VASP (PBEsol) predicts that Ge:Ga ([Ga] = 10^20.44 cm⁻³) grown at 800 °C (remark: in holes, at the solubility limit) has a log10 of the doping limit in cm⁻³ of 20.90.